Computed values

Within optB88-vdW on rev-vdW-DF2 geometries, an ordered monolayer of the phosphonic acid C18H39O3P (R-PO(OH)2 → RPO3* + H2, R = octadecyl) on adsorbate-free Ir(111) surface (surface density 4.49 molecules per nm², 2 in each cell) (remark: not checked against measurements; noisy by about 0.05 eV) is found to have a work function of the bare surface of 5.77 eV.
Within optB88-vdW on rev-vdW-DF2 geometries, an ordered monolayer of the amine C8H19N (R-NH2 → RNH2*, R = octyl) on adsorbate-free Ta(110) surface (surface density 5.21 molecules per nm², 2 in each cell) (remark: not checked against measurements; noisy by about 0.05 eV) is found to have a work function of the bare surface of 4.99 eV.